First-principles data

At the optB88-vdW//r2SCAN+rVV10 level, the reaction NMe3 → C3H8N* + H* (by C-H scission; NMe3 = trimethylamine) on bare (0001) face of ruthenium (1.01 nm² surface unit cell) (remark: r2SCAN+rVV10 missed its lab check on barriers) shows an energy barrier with respect to the adsorbed state of 0.76 eV and an E_TS − E(separated reactants) of -0.57 eV. At the ωB97X-D3(BJ) level, gaseous Cr(acac) (name: (acetylacetonato)chromium) shows a stockholder (Hirshfeld) charge on Cr of 0.34 e, a q_Hirshfeld(acac) of -0.34 e, a Hirshfeld spin population ρ_spin(Cr) of 4.80 and a Hirshfeld spin population on the acetylacetonato ligand of 0.20.